Crystal & System & Functional & Remark & Result \\
\hline
interstitial H near the Al2O3/Ge(001) interface & 7.0 Å deep on the Ge side of interface 2, lower Ge(001)/Al2O3, 2 Ge bonds at q = +1, 1 Ge bonds at q = -1 & HSE & one site in one model; this method missed its lab check & isotropic Ge-73 hyperfine coupling of the atom with the most spin (charge state 0) -73.6 MHz \\
α-cristobalite SiO2(101) with 4.9 single silanols per nm² & band of the symmetric N-C stretch of CH3 bonded to N (2 modes per cell) at the reacting site after the step O-H* + Mo(NMe2)4 → O-Mo(NMe2)3* + HNMe2, 1.6 nm² cell & r²SCAN+rVV10 & not checked against measurements; the product may have lower forms & infrared intensity (per cell, field normal to the surface) 29 km/mol \\
Zr interstitial in a-HfO2 & q = 0, ensemble mean over amorphous models, lowest-energy site in each & HSE06 on r²SCAN geometries & not checked against measurements; a learned potential made the glass; charge or spin leaves the guest in some cells; the glass settled further in some cells & solution energy (against a free Zr atom) -4.41 eV \\
amorphous phase of AlN & reaction Al-N + H2S → Al-SH + H-N of one molecule with one Al-N bond, at one 1.81 Å bond picked for a low transition state and for a low product, with the attacked Al bonded to 4 N, and the leaving N to 4 Al at angles of 86°, 109° and 126° to the bond & r²SCAN+rVV10 & this method missed its lab check on reaction energies; a learned potential made the glass; other bonds change too; the search is unsure in glasses with a metal; the attacked bond doesn't fully break & free energy of reaction (each gas at 1 bar, 25 °C) 0.98 eV; free energy of reaction (each gas at 1 bar, 400 °C) 1.67 eV; free energy of reaction (each gas at 1 bar, 900 °C) 2.57 eV \\
gaseous SnF(hmds) & name: (bis(trimethylsilyl)amido)fluorotin & ωB97X-D3(BJ) & - & zero-point energy 6.322 eV \\
hydroxylated monoclinic HfO2(-111), with 2.3 terminal OH, 2.3 bridging OH and 2.3 H2O per nm² & reaction O-H* + Si2Cl6 → O-Si(SiCl3)Cl2* + HCl (first ligand exchange; SiCl3 = trichlorosilyl), 1.31 nm² cell & rev-vdW-DF2//r²SCAN+rVV10 & not checked against measurements & reaction energy (from the separated reactants to the separated products, at the best site found) -0.74 eV \\
(110)-oriented germanium in which every top surface atom carries one H atom & etch step (*Ge)(*GeH)Ge(OH)2 + H2O(g) → (*GeH)Ge(OH)3 + *GeH (H2O breaking the Ge-Ge back bond; once the site has reacted with 1 H2O), 1.36 nm² slab model & RPBE//r²SCAN+rVV10 & r2SCAN+rVV10 missed its lab check on barriers & activation barrier (from the adsorbed state) 0.92 eV; transition-state energy (relative to the separated reactants) 0.75 eV; reverse barrier 1.16 eV \\
CH2CH(a) → C2H2(a) + H(a) on Ti5Si3(0001)-Si/Ti & - & r²SCAN+rVV10//rev-vdW-DF2 & the same calculation in rev-vdW-DF2 missed its lab check; run without spin, with rev-vdW-DF2's change with spin added; the program warned about an electronic state; no saddle, as the path falls straight to the products; the top lies below the separated reactants or products & energy of the proposed path's top above the adsorbed reactant -0.03 eV \\
gaseous AlAsC12H28, the monomer of Al2(C8H18As)2(Et)4 (C8H18As has SMILES CC(C)(C)[As-]C(C)(C)C) & from the crystal with space group P2/c, 2 formula units per primitive cell, hypothetical packing copied from the In analogue & rev-vdW-DF2 & - & dipole moment 1.11 D \\
Ru(C2H5)Cl3 + H → RuCl3 + C2H6 reaction with all species adsorbed on Al/Ru-terminated RuAl(110) & - & rev-vdW-DF2 & this method missed its lab check; the saddle is only one stage's, and another may be higher; DFT didn't follow the whole path & activation barrier from the separately adsorbed reactants 0.85 eV \\
amorphous oxide with a metal composition of In:Ga:Zn = 2:1:3 & O atom (bonded to 1 In and 3 Zn; 3.65 Å from the defect) at interstitial H (charge -1; as a hydroxyl; nearest metals Zn at 2.1 Å, Zn at 2.3 Å, Zn at 2.4 Å, In at 2.5 Å and In at 2.7 Å) & r²SCAN & such values missed their lab check; a learned potential made the glass; the structure isn't a minimum in HSE06; metals trap two of the electrons, and in HSE06 such forms are almost never as stable as charge +1; includes a lasting rearrangement of the glass & quadrupole coupling C_Q of ¹⁷O -1.98 MHz; field-gradient asymmetry η 0.39 \\
non-crystalline In-Zn oxide of metal composition In:Zn = 1:3 & O atom (bonded to 4 Zn; 2.69 Å from the defect) at interstitial H (charge +1; as a hydroxyl; nearest metals Zn at 2.3 Å, Zn at 2.5 Å, Zn at 2.5 Å, Zn at 2.5 Å and In at 2.6 Å) & HSE06 on r²SCAN geometries & such values missed their lab check; a learned potential made the glass & quadrupole coupling C_Q of ¹⁷O -2.32 MHz \\